the hcp Ru(0001) / about 10 Å of melt-quenched TaN / hcp Ru(0001) junction, the lowest in energy of 3 small samples, listed from the bottom up, close-packed rows parallel by DFT-r2SCAN (remark: a learned potential made the glass) → mean Bader charge of the interlayer's Ta atoms 1.77 e, mean Bader charge of the interlayer's N atoms -1.65 e
CsCl-type NiAl(110) / about 10 Å of melt-quenched TaN / CsCl-type NiAl(110) junction, the lowest in energy of 3 small samples, listed from the bottom up, close-packed rows parallel by DFT-r2SCAN (remark: a learned potential made the glass) → mean Bader charge of the interlayer's Ta atoms 1.70 e, mean Bader charge of the interlayer's N atoms -1.71 e
hcp Ru(0001) / about 10 Å of melt-quenched Ta / hcp Ru(0001) junction, the lowest in energy of 3 small samples, listed from the bottom up, close-packed rows parallel by DFT-r2SCAN (remark: a learned potential made the glass) → mean Bader charge of the interlayer's Ta atoms 0.19 e